DFT results

Si28B6P4O75 glass (a borophosphosilicate with Si, B and P in the atomic proportions 14:3:2), reaction B-O + H2O → B-OH + H-O of one molecule with one B-O bond, in the reaction product of one representative 1.37 Å bond between the attacked B, bound to 3 O, and the leaving O, bridging 1 B and 1 Si at 138° | r2SCAN+rVV10 (remark: the glass is a bond-switching model) | distance between the attacked B and the leaving O: 2.59 Å | B(attacked)–O(molecule) distance: 1.37 Å | distance d(O–H) between the molecule's O and the H being transferred: 3.42 Å | internuclear distance r from the migrating H to the leaving-group O: 0.97 Å